DFT results

formula, space group, method, result
PtTe2, Pnma, r2SCAN+rVV10, maximum ρλ over the transport axes 27.3 ×10⁻¹⁶ Ω m²
Au3Sn2Sb2, C2/m, r2SCAN+rVV10, maximum ρλ over the transport axes 22.3 ×10⁻¹⁶ Ω m²
TbPt2In, P63/mmc, r²SCAN, maximum ρλ over the transport axes 16.9 ×10⁻¹⁶ Ω m²
HfZr3C2Te2, P3m1, r²SCAN, maximum ρλ over the transport axes 40.2 ×10⁻¹⁶ Ω m²
Ag5Zn, P4/mmm, r²SCAN, maximum ρλ over the transport axes 9.64 ×10⁻¹⁶ Ω m²
ordered YMg0.5Zn0.5, P4/mmm, r²SCAN, maximum ρλ over the transport axes 20.7 ×10⁻¹⁶ Ω m²; spin polarization of the current -7 %
Ba2PtAg, Amm2, r²SCAN, maximum ρλ over the transport axes 24.7 ×10⁻¹⁶ Ω m²
La2CoP, Amm2, r²SCAN, maximum ρλ over the transport axes 85.7 ×10⁻¹⁶ Ω m²; spin polarization of the current -10 %